1. germanium (Ge), C at a substitutional site neighboring N at a substitutional site (C$_{\mathrm{Ge}}$–N$_{\mathrm{Ge}}$), in its lowest form at each charge: DD-r2SCAN lowest principal elastic dipole moment at charge -1 and E$_F$ = E$_v$ (positive sign: defect expands the lattice) -25.3 eV, intermediate principal value of the elastic dipole tensor (positive = expansive) for charge state -1, Fermi level at the VBM -25.3 eV, most positive principal value of the elastic dipole tensor for charge state -1, Fermi level pinned at the VBM (positive for an expansive defect) 0.5 eV